DFT results

Calculations on a platinum dopant on a palladium site (Pt$_{Pd}$) in hexagonal ScPd$_{2}$Zn$_{3}$ (space group P6/mmm, no. 191) (x_Pt = 25%) with HSE06 hybrid DFT yield a density of states within about 0.4 eV of the Fermi energy of 0.449 states/eV per atom. Calculations on rhombohedral Zr$_{2}$VNi$_{3}$ (space group R$\bar{3}$m, no. 166) with DFT (PBEsol) yield a density of states within about 0.4 eV of the Fermi energy of 1.225 states/eV per atom. Calculations on an aluminum dopant on a germanium site (Al$_{Ge}$) in tetragonal Co$_{2}$Ge (space group P4/nmm, no. 129) (on 1 of 8 sublattice sites) with HISS (remark: doubtful: the cell isn't fully relaxed) yield a density of states within about 0.4 eV of the Fermi energy of 0.252 states/eV per atom, a spin polarization P close to the Fermi level of 4.63 %, a M$_{tot}$ per cell of 30.79 μB and a largest local spin magnetic moment μ$_{spin}$ of 2.385 μB. Calculations on a hafnium dopant on a titanium site (Hf$_{Ti}$) in tetragonal TiIrCo$_{2}$ (space group P4/mmm, no. 123) (on 1 of 8 sublattice sites) with r2SCAN meta-GGA yield a density of states within about 0.4 eV of the Fermi energy of 1.006 states/eV per atom. With r2SCAN meta-GGA, we obtain for a phosphorus dopant on a sulfur site (P$_{S}$) in tetragonal Cs$_{2}$WSBr$_{5}$ (space group I4mm, no. 107) (on 1 of 4 sublattice sites) (remark: doubtful: the average over energy may be far from the value at the Fermi level itself, and can even change the other way) a density of states within about 0.4 eV of the Fermi energy of 0.307 states/eV per atom. Calculations on tetragonal La$_{2}$Rh$_{4}$ZnGe$_{3}$ (space group P$\bar{4}$m2, no. 115) with BEEF-vdW yield a density of states within about 0.4 eV of the Fermi energy of 0.632 states/eV per atom. Calculations on a palladium dopant on a gold site (Pd$_{Au}$) (next to 11 Au and 1 Ti) in tetragonal TiAu$_{8}$ (space group I4/mmm, no. 139) (on 1 of 24 sublattice sites) with DFT (PBEsol) yield a density of states within about 0.4 eV of the Fermi energy of 0.707 states/eV per atom. Calculations on monoclinic Ge$_{5}$Si$_{2}$C$_{9}$ (space group Pm, no. 6) with vdW-DF yield a density of states within about 0.4 eV of the Fermi energy of 0.168 states/eV per atom. Calculations on a gold dopant on a nickel site (Au$_{Ni}$) in cubic ZrNi$_{4}$In (space group F$\bar{4}$3m, no. 216) (on 1 of 16 sublattice sites) with HSE06 hybrid DFT yield a density of states within about 0.4 eV of the Fermi energy of 0.593 states/eV per atom. Calculations on the neutral gold vacancy (V$_{Au}$) in trigonal Ni$_{2}$AuSn$_{2}$ (space group P3m1, no. 156) (supercell size: 30 atoms) with r2SCAN meta-GGA yield a density of states within about 0.4 eV of the Fermi energy of 0.402 states/eV per atom. With HSE06 hybrid DFT, we obtain for Rh substituting for Ir in IrPt3 (space group Pm-3m) (1 in 8) a density of states within about 0.4 eV of the Fermi energy of 1.037 states/eV per atom. Calculations on a beryllium dopant on a germanium site (Be$_{Ge}$) in tetragonal Hf$_{3}$Ge$_{2}$ (space group P4/mbm, no. 127) (on 1 of 12 sublattice sites) with optB86b-vdW yield a density of states within about 0.4 eV of the Fermi energy of 0.695 states/eV per atom. Calculations on Pd substituting for Nb in Nb3Se4 (space group P63/m) (1 in 12) with r2SCAN meta-GGA yield a density of states within about 0.4 eV of the Fermi energy of 0.369 states/eV per atom. Calculations on Co substituting for Si in NiSi (space group Pmmn) (12.5% Co) with r2SCAN meta-GGA yield a density of states within about 0.4 eV of the Fermi energy of 0.298 states/eV per atom, a spin polarization P close to the Fermi level of -2.74 %, a M$_{tot}$ per cell of 1.747 μB and a largest local spin magnetic moment μ$_{spin}$ of 1.398 μB. With DFT (PBEsol), we obtain for Ti5MoMn6 (space group Immm) a density of states within about 0.4 eV of the Fermi energy of 0.937 states/eV per atom, a G$_{VRH}$ of 89.08 GPa, a modulus of elasticity (Hill average) of 234.8 GPa, a polycrystalline Poisson's ratio ν (Hill average) of 0.318, an isotropic aggregate V$_{P}$ of 6.785 km s⁻¹ and a transverse sound velocity v$_{t}$ of the polycrystalline aggregate of 3.506 km s⁻¹. Calculations on the neutral tungsten vacancy (V$_{W}$) (site 3 of 3) in orthorhombic Ta$_{3}$W$_{2}$Mo (space group Cmmm, no. 65) (supercell size: 36 atoms) with r²SCAN+SOC yield a density of states within about 0.4 eV of the Fermi energy of 0.774 states/eV per atom. With HSE12+SOC, we obtain for monoclinic Hf$_{3}$Zr$_{2}$C$_{3}$N$_{2}$ (space group Cm, no. 8) (remark: doubtful: the k-mesh, or the interpolation on it, may be too coarse) a density of states within about 0.4 eV of the Fermi energy of 0.172 states/eV per atom. Calculations on ZrPdAs (space group P31m) with DFT (PBEsol) (remark: doubtful: the average over energy may be far from the value at the Fermi level itself, and can even change the other way) yield a density of states within about 0.4 eV of the Fermi energy of 0.586 states/eV per atom. With HSE06 hybrid DFT, we obtain for the neutral palladium vacancy (V$_{Pd}$) (next to 4 Al and 8 Pd) in tetragonal MoPd$_{6}$Al (space group P4/mmm, no. 123) (supercell size: 32 atoms) a density of states within about 0.4 eV of the Fermi energy of 0.324 states/eV per atom, a spin polarization P close to the Fermi level of 49.47 %, a M$_{tot}$ per cell of 6.616 μB and a largest local spin magnetic moment μ$_{spin}$ of 1.511 μB. Calculations on a calcium dopant on a strontium site (Ca$_{Sr}$) in rhombohedral Sr$_{3}$Rh$_{2}$Zn (space group R$\bar{3}$c, no. 167) (on 1 of 12 sublattice sites) with HSE06 hybrid DFT yield a density of states within about 0.4 eV of the Fermi energy of 0.347 states/eV per atom. With r²SCAN+D3(BJ), we obtain for a selenium dopant on a tellurium site (Se$_{Te}$) (site 3 of 3) in 1T'-TaTe$_{2}$ (space group C2/m, no. 12) (on 1 of 18 sublattice sites) a density of states within about 0.4 eV of the Fermi energy of 0.371 states/eV per atom. Calculations on a neutral Zn-on-Ag antisite (site 1 of 5) in Ag12Zn3Ga (space group P4/mmm) (32-atom cell) with r²SCAN+SOC yield a density of states within about 0.4 eV of the Fermi energy of 0.296 states/eV per atom. With SOGGA, we obtain for neutral manganese on the hafnium site (Mn$_{Hf}$) (14-fold site) in trigonal Hf$_{6}$MnAs$_{2}$ (space group P31m, no. 157) (supercell size: 27 atoms) a density of states within about 0.4 eV of the Fermi energy of 0.808 states/eV per atom, a spin polarization P close to the Fermi level of 0.46 %, a M$_{tot}$ per cell of 1.2 μB and a largest local spin magnetic moment μ$_{spin}$ of 1.838 μB. Calculations on monoclinic Ni$_{2}$AlP (space group P2$_{1}$/c, no. 14) with DFT-LDA yield a density of states within about 0.4 eV of the Fermi energy of 0.322 states/eV per atom.